ωB97M-V//ωB97X-D3(BJ) run on gaseous Ru(NH2)F4 finished: energy of the quartet relative to the doublet = 27.4 kJ/mol